| compound | method | remark | reaction energy for dissociation at 0 K [eV] |
|---|---|---|---|
| gas-phase dissociation AlH(NEtMe2)⁺ → AlH⁺ + NEtMe2 | ωB97M-V//ωB97X-D3(BJ) | not checked against measurements | 2.73 |
| the gas-phase dissociation GeOF2⁻ → GeF2 + O⁻ | ωB97M-V//ωB97X-D3(BJ) | not checked against measurements; unsure, as CCSD(T) disagrees | 3.79 |